Relaxed structures from a DFT study of interstitial O near the interface of orthorhombic Hf0.5Zr0.5O2(100) on amorphous SiO2

They can include metastable forms and reference structures, such as a clean host or a free molecule. Learned potentials proposed many of the starting structures, and made any amorphous part.

A periodic cell (Hf50O349Si74Zr50), relaxed in HSE06:
523
Lattice="11.3553 11.343 0 -11.2586 11.343 0 0 0 25.8547" pbc="T T T"
O -1.606 7.981 0.024
O -1.568 19.318 0.029
O 2.893 5.996 0.146
O -0.096 10.246 0.06
O -0.058 21.592 0.063
O -6.345 7.644 0.244
O 4.969 7.643 0.242
O -4.512 12.402 0.183
O 6.792 12.411 0.185
O 2.933 17.34 0.176
O 0.363 6.783 0.314
O -4.032 8.844 0.253
O 7.278 8.848 0.275
O -1.943 13.224 0.28
O 9.363 13.227 0.286
O 0.396 18.119 0.33
O -8.855 10.919 0.38
O 2.459 10.918 0.386
O -6.352 15.477 0.41
O 4.958 15.483 0.41
Zr -2.185 4.125 0.954
Hf 1.106 4.975 0.958
Zr -8.847 13.174 0.96
Zr 2.463 13.17 0.972
Zr -2.142 15.458 0.964
Hf 1.148 16.312 0.967
Hf -7.745 9.293 1.064
Hf 3.57 9.292 1.062
Zr -0.006 8.586 1.214
Zr 0.036 19.931 1.214
Zr 4.65 5.838 1.304
Zr -4.47 10.683 1.288
Zr 6.837 10.694 1.29
Zr 4.701 17.183 1.313
Hf -3.074 7.397 1.404
Hf -0.795 11.942 1.442
Hf 10.509 11.944 1.446
Hf -5.344 14.123 1.369
Hf 5.965 14.129 1.369
Hf -3.03 18.736 1.418
O -0.391 3.714 1.845
O -2.513 10.747 1.754
O 8.79 10.75 1.762
O -7.018 12.961 1.788
O 4.294 12.966 1.796
O -4.71 6.207 1.876
O 1.87 8.46 1.889
O -0.347 15.05 1.853
O -4.67 17.549 1.884
O 1.909 19.802 1.892
O 2.018 3.407 2.445
O -5.991 10.091 2.406
O 5.322 10.092 2.412
O -3.573 14.67 2.438
O 7.739 14.674 2.433
O 0.93 1.093 2.463
O 0.979 12.434 2.464
O 2.064 14.748 2.452
O -2.414 5.613 2.589
O -1.402 7.932 2.568
O -2.374 16.954 2.601
O -1.353 19.273 2.574
O 3.196 5.589 2.653
O -7.153 7.918 2.664
O 4.162 7.917 2.666
O -0.275 10.23 2.696
O 3.249 16.93 2.664
O -0.231 21.575 2.699
O -4.786 12.366 2.751
O 6.526 12.37 2.755
O 0.706 6.161 2.934
O 0.752 17.496 2.942
O -3.82 8.702 2.954
O 7.49 8.692 2.974
O -8.293 10.749 3.031
O 3.02 10.753 3.035
O -5.967 15.398 3.003
O 5.343 15.401 3.002
O -1.513 1.635 3.108
O -1.467 12.974 3.104
Zr 0.258 2.853 3.62
Zr 2.427 7.332 3.622
Zr -6.67 11.856 3.617
Zr 4.644 11.857 3.623
Zr 0.303 14.194 3.624
Zr 2.469 18.673 3.621
Zr -4.242 5.122 3.655
Zr -2.038 9.698 3.727
Zr 9.267 9.698 3.734
Zr -4.203 16.465 3.663
Hf 3.43 4.086 4.022
Hf -0.996 6.304 4.022
Hf -5.654 8.596 3.963
Hf 5.653 8.597 3.971
Hf -10.05 10.887 3.988
Hf 1.26 10.884 3.987
Hf -3.31 13.16 4.024
Hf 8.001 13.16 4.027
Hf 3.479 15.427 4.024
Hf -0.955 17.647 4.027
O -0.954 4.251 4.525
O -5.466 6.543 4.475
O 5.843 6.545 4.489
O 1.263 8.801 4.508
O -3.195 11.111 4.531
O 8.111 11.11 4.539
O -7.743 13.344 4.467
O 3.569 13.343 4.472
O -0.911 15.595 4.526
O 1.309 20.146 4.509
O 0.516 1.29 5.031
O -6.235 10.349 5.024
O 5.077 10.351 5.034
O 0.566 12.629 5.026
O 2.763 5.825 5.122
O -1.726 8.099 5.057
O -3.956 14.91 5.062
O 7.355 14.91 5.059
O 2.809 17.166 5.122
O -1.685 19.444 5.066
O 1.687 3.559 5.234
O -2.825 5.831 5.222
O 1.736 14.898 5.233
O -2.781 17.175 5.237
O -7.35 8.084 5.263
O 3.953 8.089 5.264
O -0.582 10.38 5.272
O -5.056 12.644 5.345
O 6.253 12.643 5.349
O -0.535 21.727 5.277
O 0.199 6.543 5.715
O -4.328 8.832 5.659
O 6.972 8.833 5.68
O -8.821 11.104 5.71
O 2.491 11.102 5.712
O -2.077 13.382 5.745
O -6.564 15.618 5.713
O 4.746 15.618 5.711
O 0.244 17.889 5.714
O 9.231 13.379 5.756
Zr -2.19 4.09 6.301
Zr 4.575 6.358 6.29
Zr 0.086 8.636 6.274
Zr -4.45 10.893 6.285
Zr 6.861 10.896 6.297
Zr 2.365 13.148 6.284
Zr -8.949 13.154 6.284
Zr -2.15 15.431 6.3
Zr 4.631 17.695 6.281
Zr 0.125 19.981 6.273
Hf -3.178 7.437 6.588
Hf -7.654 9.688 6.607
Hf 3.662 9.69 6.616
Hf -0.893 11.983 6.604
Hf 10.418 11.984 6.616
Hf -3.143 18.781 6.608
Hf 1.371 5.147 6.668
Hf -5.401 14.233 6.665
Hf 5.914 14.234 6.664
Hf 1.416 16.49 6.653
O -4.873 6.254 7.109
O 1.933 8.593 7.141
O -4.835 17.598 7.136
O 1.974 19.923 7.13
O -0.358 3.997 7.175
O -2.633 10.86 7.177
O 8.681 10.856 7.186
O -7.126 13.11 7.188
O 4.187 13.114 7.198
O -0.31 15.346 7.159
O 0.83 1.147 7.595
O -1.41 7.972 7.639
O -5.903 10.251 7.644
O 0.874 12.489 7.58
O -1.367 19.315 7.646
O 3.15 5.682 7.698
O 5.408 10.259 7.663
O -3.631 14.79 7.72
O 7.682 14.793 7.718
O 3.196 17.018 7.688
O -2.524 5.707 7.843
O -0.279 10.233 7.819
O -0.222 21.573 7.828
O 1.99 3.412 7.94
O -7.033 7.995 7.861
O 4.299 7.988 7.855
O 2.039 14.752 7.931
O -2.487 17.047 7.856
O -4.744 12.519 7.984
O 6.575 12.521 7.985
O 0.761 6.287 8.34
O -3.785 8.595 8.309
O 7.519 8.594 8.345
O 0.805 17.637 8.332
O -1.527 1.774 8.423
O -8.237 10.836 8.363
O 3.077 10.849 8.368
O -1.486 13.123 8.401
O -6.008 15.329 8.421
O 5.303 15.331 8.412
Zr -4.354 5.238 8.906
Zr 2.516 7.464 8.891
Zr 9.225 9.748 8.891
Zr -2.083 9.753 8.877
Zr 0.223 14.245 8.928
Zr -4.31 16.572 8.918
Zr 2.548 18.796 8.87
Zr 0.186 2.899 8.953
Zr -6.522 11.999 8.955
Zr 4.803 11.997 8.961
Hf -10.084 10.841 9.146
Hf 1.222 10.839 9.134
Hf -1.084 6.441 9.184
Hf -1.048 17.788 9.183
Hf -5.598 8.728 9.277
Hf 5.688 8.724 9.318
Hf -3.328 13.28 9.345
Hf 3.479 15.406 9.333
Hf 3.433 4.046 9.362
Hf 7.992 13.278 9.352
O 1.198 8.788 9.648
O 1.262 20.13 9.649
O -5.587 6.636 9.676
O -0.975 4.378 9.834
O 5.77 6.637 9.761
O -0.927 15.726 9.806
O -3.009 11.295 9.969
O 8.305 11.284 9.983
O -7.728 13.32 9.982
O 3.612 13.34 10.007
O 0.638 1.231 10.104
O 0.704 12.6 10.076
O -1.714 8.176 10.222
O -6.137 10.491 10.233
O 2.789 17.192 10.242
O -1.666 19.513 10.242
O 2.735 5.835 10.261
O 5.188 10.498 10.259
O -2.882 5.987 10.399
O -0.595 10.411 10.355
O -3.945 15.065 10.418
O 7.368 15.067 10.401
O -2.85 17.327 10.424
O -0.537 21.738 10.365
O -7.411 8.222 10.528
O 3.873 8.21 10.459
O 1.612 3.555 10.632
O -5.06 12.83 10.642
O 6.26 12.82 10.628
O 1.669 14.912 10.61
O -4.288 8.983 10.934
O 0.034 6.59 11.018
O 7 8.947 11.021
O 4.726 15.682 11.031
O 0.065 17.914 11.001
O -2.14 2.228 11.145
O -9.027 10.867 11.116
O 2.221 10.909 11.071
O -2.066 13.572 11.096
O -6.595 15.651 11.053
Zr 4.447 6.447 11.425
Zr 0.118 8.706 11.445
Zr 4.514 17.774 11.424
Zr 0.17 20.022 11.435
Zr -2.251 4.297 11.494
Zr -9.081 12.914 11.511
Zr 2.218 12.93 11.478
Zr -2.184 15.621 11.466
Zr -4.585 10.996 11.678
Zr 6.735 10.977 11.706
Hf -1.296 11.772 11.659
Hf 10.035 11.769 11.672
Hf -3.079 7.581 11.82
Hf 1.292 16.63 11.834
Hf 1.239 5.284 11.859
Hf -3.049 18.885 11.874
O -4.921 6.401 12.143
Hf -5.317 14.436 12.135
Hf 5.97 14.416 12.066
O 1.784 8.419 12.335
Hf -7.959 9.509 12.294
O 1.865 19.589 12.27
O 6.288 6.28 12.368
O -0.439 4.004 12.519
Hf 3.261 9.744 12.467
O -0.365 15.341 12.493
O 0.28 1.502 12.606
O 8.457 11.142 12.604
O -2.879 11.172 12.593
O 0.317 12.834 12.577
O 2.989 5.92 12.847
O 3.072 17.167 12.812
O 4.471 8.004 12.869
O -1.435 8.22 12.876
O -1.371 19.54 12.868
O -0.293 21.682 12.94
O -2.528 5.83 12.984
O -0.389 10.374 12.954
O 3.48 12.137 12.956
O -7.81 12.388 12.982
O -2.413 17.11 12.982
O -6.163 10.433 13.066
O -5.199 12.648 13.137
O 6.118 12.651 13.113
O -6.689 7.769 13.156
O 5.237 10.408 13.172
O 1.958 14.596 13.24
O -3.647 15.056 13.245
O 7.494 15.183 13.216
O 1.901 3.31 13.277
Si 0.29 2.887 13.417
Si 0.342 14.214 13.388
O -4.026 8.314 13.515
O 4.545 14.686 13.52
Si -5.203 7.266 13.554
O 7.383 8.135 13.643
O -6.703 14.82 13.589
O 0.784 5.859 13.768
Si -6.489 11.882 13.779
Si 4.867 11.876 13.805
O 0.871 17.186 13.763
Si 6.3 7.01 13.856
Si -1.03 9.322 14.021
Si -0.917 20.624 14.012
Si -3.502 5.183 14.133
O 4.774 7.529 14.194
O -8.599 9.867 14.157
Si -3.194 16.342 14.197
Si 2.245 6.163 14.345
O 2.662 9.899 14.342
Si 2.347 17.469 14.302
Si 3.178 3.548 14.387
Si 3.208 14.843 14.364
O -4.831 6.048 14.597
O -4.471 17.148 14.825
O 0.366 20.058 14.797
O -0.266 2.675 14.868
O 0.226 8.795 14.864
O -0.172 14.033 14.853
O -2.183 9.62 15.119
O 9.227 9.596 15.137
O 2.97 16.229 15.143
O 2.892 4.926 15.169
O 2.598 18.787 15.175
Si 1.933 20.271 15.159
O 2.374 7.447 15.29
Si 1.78 8.949 15.291
O -6.515 12.02 15.407
O 4.825 12.065 15.423
O -2.635 5.007 15.48
O -8.376 13.739 15.488
O 2.896 13.695 15.464
O -2.216 16.2 15.47
O -10.902 11.641 16.003
O 0.377 11.646 16
Si -0.26 1.769 16.204
Si -0.174 13.144 16.196
O -1.84 7.375 16.45
Si -7.149 13.183 16.374
Si 4.129 13.199 16.379
O -1.702 18.677 16.444
O 5.066 14.527 16.549
Si -2.179 8.959 16.613
O 9.54 12.923 16.597
O -1.73 13.001 16.586
O -6.161 14.471 16.553
Si -2.008 20.267 16.625
Si -1.928 5.788 16.723
O 1.852 20.891 16.672
O 1.663 9.55 16.811
Si -1.733 17.094 16.753
O -0.534 5.03 17.054
Si 0.624 21.827 17.148
Si 0.43 10.526 17.195
O -0.327 16.446 17.22
O 0.514 2.644 17.318
O 0.633 14.009 17.296
O 7.511 14.405 17.313
O -3.612 9.134 17.404
O 7.829 9.126 17.424
O -0.98 9.725 17.404
O -3.742 14.389 17.409
O -0.771 21.005 17.389
Si -5.211 14.9 17.787
Si 6.062 14.926 17.759
O -7.59 12.746 17.877
O 3.688 12.761 17.881
Si -2.497 13.52 17.899
Si 8.721 13.511 17.854
O -2.645 16.874 18.049
Si -0.256 3.825 18.117
O -2.708 5.58 18.106
Si -0.093 15.154 18.178
O -5.169 16.478 18.169
O 6.119 16.496 18.169
O -10.396 11.289 18.513
O 0.65 11.418 18.535
O -1.607 3.108 18.691
O -3.003 12.239 18.715
O 8.113 12.287 18.698
O -1.46 14.454 18.731
Si -4.294 8.904 18.883
Si 7.125 8.893 18.893
Si -3.993 5.811 19.015
O 5.588 14.081 19.048
Si -3.905 17.129 18.99
O -5.706 14.066 19.075
O -5.905 9.024 19.185
O 5.514 9.036 19.189
O 0.626 4.33 19.342
O -4.028 7.38 19.302
O 7.365 7.357 19.284
Si 4.276 13.195 19.349
Si -7.021 13.175 19.352
O 0.806 15.584 19.422
O 1.3 6.877 19.678
O 1.312 18.2 19.719
O 7.836 9.94 19.898
O -3.595 9.956 19.885
O 0.694 9.38 19.975
Si 0.286 10.919 20.029
Si -2.8 11.344 20.035
Si 8.513 11.399 19.981
Si 0.376 22.264 19.975
O 10.09 11.265 20.054
O -6.583 11.853 20.142
O 4.717 11.867 20.127
O 0.576 20.681 20.076
O -1.27 11.029 20.324
O -3.841 5.063 20.43
Si 1.155 5.423 20.372
O 3.149 8.648 20.429
O -8.254 8.694 20.442
O -7.966 13.99 20.401
O 3.339 14.01 20.407
O -3.784 16.385 20.416
Si 1.246 16.742 20.424
Si 1.598 8.209 20.548
Si -6.649 8.767 20.623
Si 4.746 8.773 20.615
Si 1.566 19.546 20.588
O 2.618 5.069 20.917
O 2.724 16.457 20.974
O -10.27 11.736 21.156
O 1.039 11.762 21.162
O -6.187 15.71 21.23
O 5.152 15.658 21.249
O -3.312 12.208 21.271
O 8.06 12.192 21.289
Si 3.563 3.893 21.437
O -6.127 7.427 21.372
O 5.278 7.444 21.37
Si 3.633 15.236 21.461
O 0.187 5.535 21.668
O -6.265 9.917 21.701
O 5.09 9.939 21.69
Si -6.589 11.486 21.722
Si 4.735 11.502 21.708
Si -4.672 15.948 21.692
Si 6.654 15.945 21.713
O 0.258 16.823 21.707
O 1.047 7.964 22.058
O 1.079 19.268 22.109
O -4.051 14.578 22.253
O 7.317 14.588 22.262
O -8.007 11.743 22.39
O 3.317 11.744 22.385
Si -4.042 12.987 22.44
Si 7.303 12.992 22.432
O 5.799 12.412 22.513
Si -9.577 11.969 22.579
Si 1.746 11.975 22.583
O -5.532 12.379 22.553
O -4.791 5.761 22.843
Si 0.463 6.647 22.822
O -4.725 17.09 22.842
Si -5.833 7.004 22.909
Si 5.515 7.007 22.911
Si 0.5 17.945 22.858
O 3.348 3.652 23.029
O 3.418 14.988 23.052
O 1.38 2.105 23.165
O 1.445 13.451 23.175
O 4.129 6.678 23.658
O -0.885 6.78 23.694
O -10.086 10.899 23.694
O 1.24 10.901 23.695
O 4.157 17.997 23.681
O -0.859 18.089 23.707
O 1.644 6.255 23.832
O -5.131 8.207 23.76
O 6.215 8.201 23.775
O -3.19 12.736 23.796
O 8.123 12.724 23.803
O 1.675 17.561 23.878
Si 2.49 2.833 24.139
Si 2.551 14.174 24.155
Si 2.86 6.946 24.662
Si 2.893 18.277 24.685
O -7.963 13.071 24.978
O 3.353 13.066 24.992
O 2.705 8.471 25.168
O 2.737 19.806 25.174
Si -1.098 6.445 25.282
Si -5.417 8.67 25.263
Si 5.904 8.67 25.271
Si -10.167 11.086 25.28
Si 1.15 11.085 25.281
Si -3.327 13.241 25.297
Si 7.982 13.245 25.299
Si -1.062 17.777 25.298
O 1.862 3.572 25.496
O -0.612 4.803 25.539
O 1.917 14.91 25.51
O -6.086 10.094 25.647
O 5.23 10.095 25.646
O -0.571 16.136 25.552
O -3.811 14.741 25.661
O 7.5 14.747 25.654
O 0.589 1.209 25.797
O -2.649 5.898 25.83
O 0.644 12.549 25.798
O -2.61 17.232 25.848
